Simulation summary

| Compound | Space group | Method | Mean atoms-in-molecules (AIM) charge on Cs [e] | Mean atoms-in-molecules (AIM) charge on Cu [e] | Mean atoms-in-molecules (AIM) charge on Se [e] |
|---|---|---|---|---|---|
| CsCuSe4 | P212121 | r2SCAN+rVV10 | 0.80 | 0.39 | -0.30 |